Simulation summary

Calculations on the rock-salt RaO(110) surface (d_slab = 16.0 Å) with HSE06 yield a mean distance to the nearest neighbour of 2.628 Å, a distance between the film's outermost nuclei of 14.20 Å and a shortest distance between two atoms of 2.567 Å.
Calculations on the (100) surface of Y5AsSb4 (I4/mmm) (4.3 Å film) with r2SCAN yield a mean distance to the nearest neighbour of 2.917 Å, a distance between the film's outermost nuclei of 2.958 Å and a shortest distance between two atoms of 2.754 Å.
Calculations on the TiTaWAl(110) surface (P4mm, No. 99) (d_slab = 6.9 Å) with r2SCAN yield a mean distance to the nearest neighbour of 2.719 Å, a distance between the film's outermost nuclei of 4.912 Å and a shortest distance between two atoms of 2.680 Å.
With r2SCAN, we obtain for the (100) surface of YCoSi (P4/nmm) (5.9 Å film) a mean distance to the nearest neighbour of 2.417 Å, a distance between the film's outermost nuclei of 4.353 Å and a shortest distance between two atoms of 2.236 Å.
With r2SCAN, we obtain for the In₃Ga₂As₄Sb(11-20) surface (R3m, No. 160) (d_slab = 8.5 Å) a mean distance to the nearest neighbour of 2.541 Å, a distance between the film's outermost nuclei of 7.816 Å and a shortest distance between two atoms of 2.424 Å.
Calculations on the TiNb₂(001) surface (I4/mmm, No. 139) (d_slab = 9.6 Å) with r2SCAN yield a mean distance to the nearest neighbour of 2.775 Å, a distance between the film's outermost nuclei of 7.779 Å and a shortest distance between two atoms of 2.748 Å.
Calculations on the Y₂Pd₆B(10-11) surface (R-3m, No. 166) (d_slab = 9.7 Å) with r2SCAN yield a mean distance to the nearest neighbour of 2.290 Å, a distance between the film's outermost nuclei of 7.365 Å and a shortest distance between two atoms of 2.073 Å.
With HSE06+D3, we obtain for a free-standing 2D crystal of Sb₆S₃Se₂Te₄ (Cm, No. 8) (layer number N = 1) a mean distance to the nearest neighbour of 2.800 Å, a height between the outermost atoms of 7.349 Å, a lattice constant a of 4.067 Å and a lattice constant b of 21.11 Å.
With PBEsol, we obtain for a (10-10) slab of RuZn₂Si (~10 Å thick, indexed on the ordered crystal's axes, outermost Ru replaced by Rh) a mean distance to the nearest neighbour of 2.393 Å, a height between the outermost atoms of 8.964 Å and a distance from a replaced site to the nearest atom of the rest of the film of 2.259 Å.
Calculations on the Zr₂AuAg(110) surface (P4mm, No. 99) (d_slab = 4.9 Å) with r2SCAN yield a mean distance to the nearest neighbour of 2.809 Å, a distance between the film's outermost nuclei of 2.923 Å and a shortest distance between two atoms of 2.750 Å.
With r2SCAN, we obtain for the (100) surface of VGa3 (I4/mmm) (3.7 Å film) a mean distance to the nearest neighbour of 2.728 Å, a distance between the film's outermost nuclei of 2.236 Å and a shortest distance between two atoms of 2.720 Å.
With PBEsol, we obtain for the Sr₃ZnIn(001) surface (Cmcm, No. 63) (d_slab = 8.5 Å) a mean distance to the nearest neighbour of 3.333 Å, a distance between the film's outermost nuclei of 5.660 Å and a shortest distance between two atoms of 3.204 Å.
Calculations on the (110) surface of LiTiFePt (F-43m) (4.2 Å film) with PBEsol (remark: doubtful) yield a mean distance to the nearest neighbour of 2.471 Å, a distance between the film's outermost nuclei of 3.477 Å and a shortest distance between two atoms of 2.332 Å.
Calculations on the Ti₄CrGa₃(100) surface (I4/mmm, No. 139) (d_slab = 6.4 Å) with r2SCAN yield a mean distance to the nearest neighbour of 2.615 Å, a distance between the film's outermost nuclei of 4.683 Å and a shortest distance between two atoms of 2.478 Å.
With r2SCAN, we obtain for the Nb₂WMo₃(010) surface (Cmmm, No. 65) (d_slab = 6.7 Å) a mean distance to the nearest neighbour of 2.713 Å, a distance between the film's outermost nuclei of 4.556 Å and a shortest distance between two atoms of 2.657 Å.
Calculations on the Cs₂IrOCl₅(001) surface (Cmcm, No. 63) (d_slab = 4.3 Å) with HSE06 yield a mean distance to the nearest neighbour of 2.473 Å, a distance between the film's outermost nuclei of 3.327 Å and a shortest distance between two atoms of 1.762 Å.
Calculations on the (11-20) surface of NaF3 (R-3m) (7.4 Å film) with HSE06 yield a mean distance to the nearest neighbour of 1.822 Å, a distance between the film's outermost nuclei of 5.540 Å and a shortest distance between two atoms of 1.671 Å.
With HSE06, we obtain for the YInGaN₃(001) surface (P2₁, No. 4) (d_slab = 10.6 Å) a mean distance to the nearest neighbour of 2.029 Å, a distance between the film's outermost nuclei of 8.895 Å and a shortest distance between two atoms of 1.936 Å.
Calculations on the FrLiMgTe₂(100) surface (I-4m2, No. 119) (d_slab = 13.9 Å) with HSE06 yield a mean distance to the nearest neighbour of 2.961 Å, a distance between the film's outermost nuclei of 12.54 Å and a shortest distance between two atoms of 2.601 Å.
Calculations on the Cs₂SnHgBr₆(10-10) surface (R-3, No. 148) (d_slab = 9.2 Å) with HSE06 yield a mean distance to the nearest neighbour of 2.830 Å, a distance between the film's outermost nuclei of 9.270 Å and a shortest distance between two atoms of 2.495 Å.
With r2SCAN, we obtain for the Ir₂CuAl₄(10-11) surface (R-3m, No. 166) (d_slab = 10.8 Å) a mean distance to the nearest neighbour of 2.461 Å, a distance between the film's outermost nuclei of 9.829 Å and a shortest distance between two atoms of 2.369 Å.
With r2SCAN, we obtain for the CaLa₂Pt₂(100) surface (P4/mbm, No. 127) (d_slab = 7.9 Å) a mean distance to the nearest neighbour of 2.991 Å, a distance between the film's outermost nuclei of 6.814 Å and a shortest distance between two atoms of 2.952 Å.
With HSE06, we obtain for the CdHgS₂(110) surface (I-42d, No. 122) (d_slab = 6.2 Å) a mean distance to the nearest neighbour of 2.470 Å, a distance between the film's outermost nuclei of 4.433 Å and a shortest distance between two atoms of 2.433 Å.
With r2SCAN, we obtain for the Au₂AgZn(11-20) surface (R-3m, No. 166) (d_slab = 8.6 Å) a mean distance to the nearest neighbour of 2.666 Å, a distance between the film's outermost nuclei of 7.212 Å and a shortest distance between two atoms of 2.584 Å.
With r²SCAN+D3(BJ), we obtain for a sheet of MgV2Cl6 (C2/m) (1 layer) (remark: not the ground state) a mean distance to the nearest neighbour of 2.488 Å, a height between the outermost atoms of 2.749 Å, a lattice constant a of 3.618 Å and a lattice constant b of 18.73 Å.
With HSE06, we obtain for SrZrAs₂O₈ (C2/m, No. 12) (remark: doubtful: two programs disagree under PBEsol) a mean distance to the nearest neighbour of 1.775 Å and a mean distance from As to its 4 nearest neighbours of 1.680 Å.
With r2SCAN, we obtain for the TaW₃Mo₈(001) surface (Immm, No. 71) (d_slab = 9.4 Å) a mean distance to the nearest neighbour of 2.603 Å, a distance between the film's outermost nuclei of 7.698 Å and a shortest distance between two atoms of 2.461 Å.
Calculations on the Ti₅Zn₄Al(110) surface (P4/mmm, No. 123) (d_slab = 7.9 Å) with PBEsol yield a mean distance to the nearest neighbour of 2.704 Å, a distance between the film's outermost nuclei of 6.041 Å and a shortest distance between two atoms of 2.675 Å.
Calculations on the (100) surface of Mg3ZnO4 (Imm2) (7.0 Å film) with HSE06 yield a mean distance to the nearest neighbour of 1.965 Å, a distance between the film's outermost nuclei of 5.320 Å and a shortest distance between two atoms of 1.934 Å.
With r2SCAN, we obtain for the CaSc₄Pd₅(110) surface (P4/mmm, No. 123) (d_slab = 4.7 Å) a mean distance to the nearest neighbour of 2.656 Å, a distance between the film's outermost nuclei of 2.732 Å and a shortest distance between two atoms of 2.570 Å.
Calculations on a (110) slab of YZr₂Ga (~8 Å thick, indexed on the ordered crystal's axes, outermost Zr replaced by Ti) with PBEsol yield a mean distance to the nearest neighbour of 2.785 Å, a height between the outermost atoms of 7.279 Å and a distance from a replaced site to the nearest atom of the rest of the film of 2.572 Å.
With HSE06+D3, we obtain for a free-standing 2D crystal of Al₂Se₅ (C2/m, No. 12) (layer number N = 1) a mean distance to the nearest neighbour of 2.405 Å, a height between the outermost atoms of 3.503 Å, a lattice constant a of 3.757 Å and a lattice constant b of 14.81 Å.